DFT results

At the r2SCAN+rVV10 level, an unsupported 2-cation-layer (111) slab cleaved from ferroelectric o-ZrO₂ (Pca21) (polar axis c, in-plane lattice relaxed, with areas as cut, bare, faces named by its polarization as cut) (remark: this method missed its lab check; the film left that phase as it relaxed, and what it became depends on the search) shows a Δd_1,2/d_bulk (cation layers counted from the positive-polarization face) of 7.6 %. At the r2SCAN+rVV10 level, a substrate-free HfO₂ film 8 cation layers thick, cut parallel to the (011) plane of the monoclinic P21/c crystal (at +1.5% biaxial strain, bare) (remark: this method missed its lab check) shows a deviation of the cation interplanar spacing d_1,2 from its bulk value (planes indexed from the surface, averaged over the two film surfaces) of -19.7 %, a deviation of the cation interplanar spacing d_2,3 from its bulk value (planes indexed from the surface, averaged over the two film surfaces) of 7.3 %, a deviation of the cation interplanar spacing d_3,4 from its bulk value (planes indexed from the surface, averaged over the two film surfaces) of -4.0 % and a deviation of the cation interplanar spacing d_4,5 from its bulk value (planes indexed from the surface, averaged over the two film surfaces) of 2.2 %. At the r2SCAN+rVV10 level, a free-standing (111) film of 5 cation layers cut from polar orthorhombic (Pca21) Hf0.5Zr0.5O2 (polar axis c, Hf and Zr in alternate planes, with 3 NH3 taken up on each face per 45 Å² cell) (remark: not checked against measurements) shows a Δd_1,2/d_bulk (cation layers counted from the positive-polarization face) of -2.5 %, a Δd_2,3/d_bulk (cation layers counted from the positive-polarization face) of 1.0 %, a Δd_3,4/d_bulk (cation layers counted from the positive-polarization face) of 0.5 % and a Δd_4,5/d_bulk (cation layers counted from the positive-polarization face) of -0.1 %. According to r2SCAN+rVV10, a (100) slab in vacuum with 12 cation layers cleaved from bulk rock-salt MgO (space group Fm-3m) (bare) (remark: this method missed its lab check) has a deviation of the cation interplanar spacing d_1,2 from its bulk value (planes indexed from the surface, averaged over the two film surfaces) of -1.1 %, a deviation of the cation interplanar spacing d_2,3 from its bulk value (planes indexed from the surface, averaged over the two film surfaces) of 0.2 %, a deviation of the cation interplanar spacing d_3,4 from its bulk value (planes indexed from the surface, averaged over the two film surfaces) of -0.1 %, a deviation of the cation interplanar spacing d_4,5 from its bulk value (planes indexed from the surface, averaged over the two film surfaces) of 0.0 %, a deviation of the cation interplanar spacing d_5,6 from its bulk value (planes indexed from the surface, averaged over the two film surfaces) of -0.1 % and a deviation of the cation interplanar spacing d_6,7 from its bulk value (planes indexed from the surface, averaged over the two film surfaces) of 0.0 %.